Simulation summary

[r2SCAN] GdRhBi [Pnma, orthorhombic]: shear modulus = 29 GPa, Young's modulus (Y) = 81 GPa
[r2SCAN] CoNiBe2 [P4/mmm, tetragonal]: shear modulus = 136.3 GPa, Young's modulus (Y) = 335 GPa
[r2SCAN] NaBaW2O6 [P4/mmm, tetragonal]: shear modulus = 101 GPa, Young's modulus (Y) = 263 GPa
[r2SCAN+rVV10] Cs2PuO2Cl4 [C2/m, monoclinic]: shear modulus = 7 GPa, Young's modulus (Y) = 20 GPa
[PBE] Ce2Co3Al [R-3m, rhombohedral]: shear modulus = 29 GPa, Young's modulus (Y) = 80 GPa
[r2SCAN] EuIrGa2 [Cmcm, orthorhombic]: shear modulus = 29 GPa, Young's modulus (Y) = 77 GPa
[PBE] TiCo2Zn [Fm-3m, cubic]: shear modulus = 93 GPa, Young's modulus (Y) = 238 GPa
[r2SCAN] NaAuF4 [I4/mcm]: shear modulus = 20.3 GPa, Young's modulus (Y) = 52 GPa
[r2SCAN] UNi2Al3 [P6/mmm, hexagonal]: shear modulus = 91 GPa, Young's modulus (Y) = 219 GPa
[r2SCAN+rVV10] K5CuO2S [P4/mmm, tetragonal]: shear modulus = 13 GPa, Young's modulus (Y) = 34 GPa
[r2SCAN] Cs2SrHgF6 [Fm-3m, cubic]: shear modulus = 18 GPa, Young's modulus (Y) = 47 GPa
[PBE] Na2ZnS2 [Ibam]: shear modulus = 13.5 GPa, Young's modulus (Y) = 35 GPa
[r2SCAN] NaRh4As3 [P4/mmm, tetragonal], no spin: shear modulus = 58 GPa, Young's modulus (Y) = 150 GPa
[r2SCAN] CdTi(BO3)2 [R-3]: shear modulus = 69 GPa, Young's modulus (Y) = 181 GPa
[PBE] La3S4 [I-43d], no spin: shear modulus = 27 GPa, Young's modulus (Y) = 72 GPa
[PBE] Cs2NaLuH6 [Fm-3m]: shear modulus = 12 GPa, Young's modulus (Y) = 29 GPa
[r2SCAN] Na2ZnH4 [I-42d, tetragonal]: shear modulus = 8.9 GPa, Young's modulus (Y) = 23 GPa
[r2SCAN+rVV10] CsHgI3 [P2_1/c, monoclinic]: shear modulus = 5 GPa, Young's modulus (Y) = 12 GPa
[PBE] HfAuGa [P-6m2, hexagonal]: shear modulus = 62 GPa, Young's modulus (Y) = 161 GPa
[r2SCAN] CoFeSe4 [P2/m, monoclinic], no spin: shear modulus = 77 GPa, Young's modulus (Y) = 191 GPa
[r2SCAN] KNaCrO4 [P-1, triclinic], no spin: shear modulus = 8 GPa, Young's modulus (Y) = 22 GPa
[PBE] PbPd3O4 [Pm-3n, cubic]: shear modulus = 52 GPa, Young's modulus (Y) = 140 GPa
[r2SCAN] ThIr2C [P6_222, hexagonal]: shear modulus = 42 GPa, Young's modulus (Y) = 117 GPa
[r2SCAN] Rh2MnSi [Pnma, orthorhombic]: shear modulus = 60 GPa, Young's modulus (Y) = 162 GPa